V2Au (C2/m) was studied in r²SCAN, where its volume per atom equals 14.8 Å³/atom.

CsPdPS4 (I4/mcm) was studied in r2SCAN+rVV10, where its volume per atom equals 31.6 Å³/atom.

Within r²SCAN, Ta4VMo (P4/mmm) is found to have a volume per atom of 16.9 Å³/atom.

MgMoNi14 (P4/mmm) was studied in r²SCAN, where its volume per atom equals 11.1 Å³/atom.

SrCuBe2F8 (C2/m) was studied in r²SCAN, where its volume per atom equals 12.5 Å³/atom.

LaPuCl6 (P-6) was studied in r2SCAN+U, where its volume per atom equals 26.3 Å³/atom.

Sc4Co4Ga (C2/m) was studied in r²SCAN, where its volume per atom equals 16.3 Å³/atom.

Rh10As4P (R-3m) was studied in r²SCAN, where its volume per atom equals 15.1 Å³/atom.

Within r2SCAN+rVV10, RbScInTe3 (P21/m) is found to have a volume per atom of 34.7 Å³/atom.

Tl2TiI2Cl4 (I4/mmm) was studied in r2SCAN+rVV10, where its volume per atom equals 29.8 Å³/atom.

Ag2CuCdCl6 (P1) was studied in r²SCAN, where its volume per atom equals 22.7 Å³/atom.

Within r2SCAN+rVV10, Rb2Li2P2S6 (C2/m) is found to have a volume per atom of 25.1 Å³/atom.